{"formula": "Ba2SnTiO6", "sg": "P4mm", "xc": "r²SCAN", "remark": "doubtful: it includes the strain energy of another functional's geometry", "E_f [eV atom⁻¹]": -2.95}